First-principles data

Compound; Space group; Case; Functional; Remark; Result; experimental value
reaction 2 MoO2Cl2(g) + 8 HCOOH(g) → Mo(s) + MoCl4(g) + 8 CO2(g) + 4 H2(g) + 4 H2O(g); -; -; ωB97M(2) with measured sublimation enthalpies; the same calculation in ωB97M-V missed its lab check; 298 K reaction enthalpy -1.24 eV; -
aluminum; #225; (243) surface plane, unreconstructed (111) vicinal; RPBE on rescaled PBEsol geometries; not checked against measurements; WF 4.1 eV; Al (fcc, Fm-3m): work function = 4.2 eV (photoelectric)
HfSiO4; I41/amd; Al on Si's site, charge 0, spin 1/2, about Cs symmetry, nucleus: Si with 4 O at 1.62 to 1.63 Å, 3.29 Å from the atom with the most spin; PBEsol on HSE06 geometries; "a lower, rearranged state exists; the isotropic part lacks core polarization"; "²⁹Si a_iso 3.12 MHz; ²⁹Si anisotropic HFCC A_aniso (A∥ = A_iso + 2A_aniso) -0.20 MHz"; -
bare TiN(100); -; "reaction MoCl5 → MoCl4* + Cl* at a full inhibitor layer of methanethiol (bound by MeSH → CH3S* + ½ H2; 6.2 per nm²), 1.78 nm² cell"; r2SCAN+rVV10; "not checked against measurements; the top may be a constrained point on the way into the layer"; "ETS relative to the separated reactants -1.27 eV; ΔE‡ shift of the TS level by the inhibitor (inhibited − uninhibited, best site on each) 4.35 eV"; -
InGaZnO4 in a low-density amorphous state at 5.24 g/cm³; -; O atom (bonded to 2 In and 1 Ga at 1.80 to 2.11 Å), sample 1, generated by quenching, no defect introduced; r2SCAN; "such values missed their lab check; a learned potential made the glass"; "C_Q(¹⁷O) 5.24 MHz; quadrupole asymmetry parameter η 0.40"; -
gaseous AsMe2(OMe); -; -; PBE0-D3(BJ); -; "permanent electric dipole moment 0.92 D; ε_HOMO -6.66 eV; calculated energy difference between the LUMO and the HOMO 6.51 eV; zero-point vibrational energy (ZPVE) 303.2 kJ mol⁻¹; standard absolute molar entropy, 298 K 380 J/(mol K); harmonic frequency of the strongest IR band 1114 1/cm"; -
amorphous SiO2 with 4.1 OH per nm²; -; reaction O-H* + Ru(cymene)(chd) → O-Ru(cymene)(chd·H)* (Ru(cymene)(chd) = (1,3-cyclohexadiene)(p-cymene)ruthenium), 1.45 nm² cell, gas at 10 Pa; transition-state theory on optB88-vdW//r2SCAN+rVV10; "r2SCAN+rVV10 missed its lab check on sticking probabilities; a lower path may exist; one patch of a glass that a learned potential made; the saddle may be that of another motion; the slab has a lower form"; "Arrhenius parameter Ea for the rate constant from the adsorbed state at 250 °C 0.59 eV; base-10 logarithm of the unimolecular rate constant from the adsorbed state in s⁻¹ at 250 °C 6.3; log10 of the backward rate constant (s⁻¹) at 250 °C 8.3; log10(r_fwd / s⁻¹) per site at 250 °C, reverse reaction neglected 4.1"; -
the gas-phase dissociation SiF(NH3) → Si(NH3) + F; -; -; B2GP-PLYP-D3(BJ)//ωB97X-D3(BJ); not checked against measurements; energy required to break the bond at T = 0 K 5.87 eV; -
zinc blende Ga0.75Sc0.25N with Lu on 16.7% of the cation sites; -; stress-free, one quasi-random Ga28Sc12Lu8N48 cell; r2SCAN+rVV10; -; "Ga effective coordination number 4.0; average bond length of Ga 1.973 Å; Sc effective coordination number 4.0; average bond length of Sc 2.079 Å; Lu effective coordination number 4.0; average bond length of Lu 2.159 Å"; -
aqueous cleavage of the Si-N bond of Si(OH)-NH at a corner of the cage Si4(NH)6, whose other corners bear H (a cluster model of silicon nitride) by water; -; pure water, 3 explicit water molecules added, direct reaction, no adduct formed; r2SCAN-D4/SMD//B3LYP-D4; "this method missed its lab check; ωB97M-V's Si-N barriers are far below those from measured etch rates"; "Gibbs free energy of activation ΔG‡ at 25 °C for the greatest climb from the reactants or any previously reached minimum 48.6 kJ mol⁻¹; log10 of the pseudo-first-order Eyring rate constant per bond in s⁻¹ at 25 °C in pure water 4.3"; -
gas-phase reaction BMe2(OtBu) → BMe(OtBu) + Me; -; -; PBE0-D3(BJ); -; "d(B-C) to the leaving ligand in the reactant 1.580 Å; sum of Wiberg-Mayer bond orders to the leaving ligand 0.99; relaxed force constant of the breaking bond 348 N/m; net Bader charge on the leaving group in the reactant -0.67 e; electronic bond dissociation energy without fragment relaxation 473 kJ mol⁻¹"; -
hydrogen-terminated silicon (110) with one Si-H bond per top-layer atom; -; etch step (*Si)(*SiH)2SiF + HF(g) → (*SiH)2SiF2 + *SiH (HF breaking the Si-Si back bond), computational cell spanning 1.25 nm² in the surface plane; r2SCAN+rVV10; not checked against measurements; "E_ads of the reactant (negative if bound) -0.30 eV; energy of reaction (infinitely separated reactants to product) -1.01 eV"; -